Calculated properties

| Formula | Space group | Case | Functional | Remark | Result |
|---|---|---|---|---|---|
| methylated amorphous SiO2 (a model of SiOCH), with 2.8 Si-CH3 and 1.4 OH per nm² | - | tricarbonyl(1,3-cyclohexadiene)ruthenium adsorbed on a full inhibitor layer of butylphosphonic acid (bound by BuPO3H2 + OH* → PC4H10O3* + H2O; 0.7 per nm²), 1.45 nm² cell | transition-state theory on ωB97M-V//r2SCAN+rVV10 | not checked against measurements; one patch of a glass that a learned potential made; the slab may have a lower form; with estimated vibrations | molecular desorption activation energy from the local Arrhenius slope at 250 °C 0.64 eV; base-10 logarithm of the rate constant for desorption of the intact molecule in s⁻¹ at 150 °C 10.4; base-10 logarithm of the rate constant for desorption of the intact molecule in s⁻¹ at 250 °C 11.9; base-10 logarithm of the rate constant for desorption of the intact molecule in s⁻¹ at 350 °C 12.9 |
| InGaZnO4 in a low-density amorphous state at 5.53 g/cm³ | - | Ga atom (bonded to 4 O; 2.49 Å from the defect) at interstitial H (charge +1; as a hydroxyl; nearest metals Ga at 2.4 Å, Ga at 2.5 Å, In at 2.7 Å, Ga at 2.8 Å and In at 3.5 Å) | HSE06 on r2SCAN geometries | such values missed their lab check; a learned potential made the glass | C_Q(⁷¹Ga) -23.7 MHz |
| reaction Mo(HN(CH3)2)(N(CH3)2)(NH)* → Mo(N(CH3)2)(NH)* + HN(CH3)2* on Mo/N-terminated β-Mo2N(001) | - | - | RPBE//rev-vdW-DF2 | the barrier may be too low, as DFT didn't follow the whole path | activation energy (Ea) relative to the adsorbed reactant state 0.76 eV |
| the reaction H2* → 2 H* on Al-terminated RuAl(100) precovered with 14.9 F per nm² | - | 1.07 nm² cell | harmonic transition-state theory on optB88-vdW//rev-vdW-DF2 | the same calculation in rev-vdW-DF2 missed its lab check on clean surfaces' barriers; the surface itself rearranges | log10 of the rate constant of the forward reaction in s⁻¹ at 200 °C -7.3; log10 of the rate constant of the forward reaction in s⁻¹ at 300 °C -4.4; log10 of the rate constant of the forward reaction in s⁻¹ at 400 °C -2.3; log10 kb (s⁻¹ per site, unit coverages) at 300 °C -7.1; log10 γ (reaction probability per gas-phase collision with the surface, no blocking by the layer, 300 °C) -16.1 |
| bare NiSi (010) substrate (Pnma axes, b < a, c) | - | surface Ni atom (bonded to H and 5 Si, and to Si of the adsorbate; 0.2 Å above the adsorbate-free surface's top heavy atom) beside intact adsorbed SiH4, surface coverage 0.89 nm⁻² | RPBE ΔSCF on r2SCAN+rVV10 geometries | its lab check passed, but had no case like this; the thin slab distorts; the surface is metastable, as it has a lower form; at best metastable, as a reacted form is lower | nickel 2p3/2 core-electron binding energy shift (ΔCEBE) from the same level in the substrate -0.48 eV |
| nonpolar layered hexagonal Al0.67Sc0.33N in which the layers are held flat, magnesium substitutes for 18.8% of the cations and 6.25% of the nitrogen sites are left empty to compensate | - | fully relaxed Al23Sc16Mg9N45 supercell, one special quasi-random structure | r2SCAN+rVV10 | - | N effective coordination number 4.5; d_mean(N), bond length 2.027 Å |
| monolayer MoS2 with 11.5 O per nm² adsorbed | - | 1.40 nm² supercell | HSE06//r2SCAN+rVV10 | a rebuilt layer, which a real surface needn't reach | valence band maximum of the slab relative to vacuum -7.44 eV; conduction band minimum of the slab relative to vacuum -7.11 eV |
| elementary step Al(C2H5)I2* → AlI2* + C2H5* on Al3Sc(111) with mixed Al/Sc termination | - | - | RPBE//rev-vdW-DF2 | this method puts whole depositions too far uphill | reaction energy at infinite separation of the adsorbed species 0.56 eV |
| monoclinic HfO2 | P2_1/c, #14 | Pd_Hf, μ_tot(q = 0) = 0 μB, μ_tot(q = -1) = 1 μB | HSE06 | the host also self-traps holes; such barriers missed their lab check, and real ones can be far lower | hole capture barrier Eb (classical, CCD, initial charge state q = -1) 0.34 eV; Marcus barrier for valence-band hole capture by the -1 charge state 0.26 eV |
| bare Ru(0001) | - | reaction Hf(NMe2)4 → Hf(NMe2)3* + NMe2* (Hf(NMe2)4 = tetrakis(dimethylamido)hafnium) at a full inhibitor layer of iodoethane (bound by EtI → C2H4* + I* + ½ H2; 2.5 per nm²), less one molecule per cell,, 1.57 nm² cell | r2SCAN+rVV10 | the inhibitors move aside, over an unknown barrier | Hf–N distance between the reacting atoms in the transition state 3.05 Å; Hf–Ru distance between the reacting atoms in the transition state 2.98 Å; N–Ru distance between the reacting atoms in the transition state 2.08 Å |
| gaseous WF | - | name: tungsten monofluoride | ωB97M-V//ωB97X-D3(BJ) | - | 2S+1 (ground state) 6 |
| an isolated pair of neutral B and Os atoms | - | lowest electronic state found | scalar-relativistic r2SCAN | - | energy of the highest occupied orbital at an internuclear distance of 0.5 Å -3.60 eV; energy of the highest occupied orbital at an internuclear distance of 0.6 Å -3.77 eV; energy of the highest occupied orbital at an internuclear distance of 0.7 Å -4.00 eV; energy of the highest occupied orbital at an internuclear distance of 0.8 Å -4.19 eV; energy of the highest occupied orbital at an internuclear distance of 0.9 Å -4.55 eV; energy of the highest occupied orbital at an internuclear distance of 1 Å -4.56 eV |